[DFT-r2SCAN] Pa2O4Te [R-3m]: distance to the convex hull = 0.0 meV/atom, cohesive energy = 7.07 eV atom⁻¹, ρ = 10.12 g/cm³, ΔEf with SOC = -3.329 eV atom⁻¹